[RPBE on rescaled r2SCAN geometries] TiN (Fm-3m), cleavage through a sheet of Ru on Ti sites in the (100) plane, 2.79 Ru per nm² or 1 per 4 primitive cells of the plane, neutral cell, cut between atomic planes 2.12 Å apart, with Ti and N outermost on both sides (remark: not checked against measurements; may depend on the slab's thickness): E_seg per Ru atom (bulk → relaxed cleavage surface, negative values weaken cohesion) = -0.46 eV, relaxed (W_sep − W_sep,pure)/W_sep,pure = -9.9 %, relaxed work of separation W_sep (both surfaces combined) = 1.842 J/m²